DFT results

hexagonal Sc3Co2NiSn3 in P-62m was studied in r2SCAN meta-GGA, where its interband imaginary permittivity ε″ at 3 eV equals 17 and its interband imaginary permittivity ε″ at 5 eV equals 8.9.
orthorhombic BaNiGe in Pnma was studied in r2SCAN meta-GGA, where its bulk modulus B0 equals 46 GPa.